{"formula": "monoclinic Cd3SSe2 (010)", "sg": "Cc, #9", "case": "6.4 Å thick", "xc": "Stillinger-Weber (force field)", "surface energy [J/m²]": 0.84}
{"formula": "LaYAgCu", "sg": "F-43m", "case": "(110) surface, 5.1 Å film", "xc": "DFT-r2SCAN", "surface energy [J/m²]": 0.90}
{"formula": "orthorhombic RhPd5 (010)", "sg": "Cmmm, #65", "case": "17.4 Å thick", "xc": "r2SCAN+D3(BJ)-ATM", "surface energy [J/m²]": 1.95}
{"formula": "orthorhombic KLiCu2Br4 (001)", "sg": "I222, #23", "case": "4.2 Å thick", "xc": "PBEsol+D3(BJ)", "remark": "doubtful: it includes the strain energy of another functional's geometry", "surface energy [J/m²]": 0.22}